Simulation summary

We ran RPBE//rev-vdW-DF2 on the elementary step CH3C(CH3)N* + * → CH3C(CH2)N* + H* on Mo(111) and found that its activation barrier from the adsorbed reactant is 0.33 eV.

We ran optB88-vdW//rev-vdW-DF2 on the surface reaction CHC_ads → CH_ads + C_ads at the Si-terminated (10-12) surface of NbSi2 (remark: the same calculation in rev-vdW-DF2 missed its lab check) and found that its activation barrier from the adsorbed reactant is 1.18 eV.

When Al(N(CH3)2)(Cp)* → Al(Cp)* + N(CH3)2* on Al/Co-terminated CoAl(110) is calculated with rev-vdW-DF2 (remark: this method missed its lab check), the activation barrier from the adsorbed reactant is 1.17 eV.

We ran optB88-vdW//rev-vdW-DF2 on the reaction Ru(chd)(CO)3* → Ru(cyclo[CH2CHCHCHCHCH])(CO)3* + H* on Ru/Si-terminated CsCl-type RuSi(110) (chd: 1,3-cyclohexadiene) (remark: the same calculation in rev-vdW-DF2 missed its lab check; the barrier may be too low, as DFT didn't follow the whole path) and found that its activation barrier from the adsorbed reactant is 0.92 eV and its energy of the transition state relative to the gas-phase reactant is 0.19 eV.

We ran r²SCAN+rVV10//rev-vdW-DF2 on CH3CH_ad → CH2CH_ad + H_ad on the (010) facet of ScSi terminated by both Sc and Si (axis lengths c < a < b) (remark: the same calculation in rev-vdW-DF2 missed its lab check) and found that its activation barrier from the adsorbed reactant is 0.50 eV.

We ran RPBE//rev-vdW-DF2 on the elementary step H2* → 2H* on Ir(111) with a Zn precoverage of 15.5 × 10¹⁴ atoms/cm² (slab area 1.03 × 10⁻¹⁴ cm² per cell) (remark: only an estimate, as no saddle converged) and found that its activation barrier from the adsorbed reactant is 1.74 eV, its reverse activation barrier from the separately adsorbed products is 0.66 eV and its energy of the transition state relative to the gas-phase reactant is 1.74 eV.

We ran rev-vdW-DF2 on the conversion of adsorbed Mo(NH2)I2 to adsorbed Mo(HI)(NH)I on Mo/N-terminated β-Mo2N(001) (remark: this method missed its lab check; the program warned about an electronic state; the barrier may be far too high, as the path may not begin at the reactant's lowest pose; only an estimate, as no saddle converged) and found that its activation barrier from the adsorbed reactant is 2.77 eV.

We ran optB88-vdW//rev-vdW-DF2 on the reaction CH3C(C)CH* → CH3C(C)C* + H* on Ru(10-15) (remark: the same calculation in rev-vdW-DF2 missed its lab check) and found that its activation barrier from the adsorbed reactant is 1.34 eV.